We ran DFT (r2SCAN) on Ti4CN3 (space group Pm-3m) and found that its cell volume per atom is 9.6 Å³/atom.
We ran DFT (r2SCAN) on NaSbTe2 (space group No. 166) and found that its cell volume per atom is 31.7 Å³/atom.